DFT results

* triclinic BCsS6Sn2 [P1, No. 1]: HSE06 calculated energy gap 2.98 eV
* orthorhombic BaHfTe3 [Pnma, No. 62]: r2SCAN+rVV10 density ρ 6.98 g/cm3, energy above the lowest-energy combination of other phases -2 meV/atom, atomisation energy per atom 4.72 eV per atom
* orthorhombic Cl2Fe2O [Fddd, No. 70]: r2SCAN+U density ρ 3.88 g/cm3
* monoclinic ordered In0.75Ga0.25P [Pm, No. 6]: HSE06 magnetic moment per atom 0.00 μB per atom
* monoclinic Be2O5Y2 [C2/c, No. 15]: r²SCAN calculated E_g^dir 4.99 eV
* hexagonal MgScTl [P63/mmc, No. 194]: r²SCAN incompressibility 62 GPa
* tetragonal BrCaI [I4/m, No. 87]: r²SCAN density ρ 3.27 g/cm3, energy above the lowest-energy combination of other phases 11 meV/atom, atomisation energy per atom 3.64 eV per atom
* tetragonal AlF6KMg [P4/nmm, No. 129]: HSE06 calculated energy gap 8.41 eV
* orthorhombic Cs5CuN2 [Cmcm, No. 63]: r2SCAN+rVV10 magnetic moment per atom 0.00 μB per atom
* Li2NiCu3 [R-3m]: r²SCAN mean atomic volume 13.0 Å^3/atom
* tetragonal Cs2F5NW [I4mm, No. 107]: r²SCAN calculated E_g^dir 3.43 eV
* cubic B2Ir6TaZr [Fm-3m, No. 225]: r²SCAN formation enthalpy -0.37 eV per atom
* cubic Ga12Lu4Pd [Im-3m, No. 229]: r²SCAN mean atomic volume 17.8 Å^3/atom
* Ti2H3 [Pn-3m]: PBE density ρ 3.91 g/cm3, energy above the lowest-energy combination of other phases 11 meV/atom, atomisation energy per atom 3.91 eV per atom, electronic density of states at the Fermi level N(E_F) 0.77 per eV per atom
* BaCa2As2 [P-3m1]: r²SCAN formation enthalpy -1.42 eV per atom
* orthorhombic O3PbS [Pnma, No. 62]: HSE06 calculated energy gap 4.97 eV